Calculated properties

* B2AsSb (R3m): rSCAN effective mass of electrons 0.30 m0
* β-cristobalite SiO2 (I-42d), at 4 GPa: PBE+D3 effective mass of electrons 0.52 m0; vs observed: SiO2 (amorphous): electron mass = 0.5 m_e (film, tunnelling effective mass, thermally grown thin oxide, Fowler-Nordheim tunnelling)
* rock salt BaTe (Fm-3m), +1% biaxial strain in the (001) plane: DFT-PBEsol (remark: doubtful) effective mass of electrons 0.35 m0
* CdBeSSe (P3m1), -0.75% biaxial strain in the (0001) plane: DFT-PBEsol effective mass of electrons 0.15 m0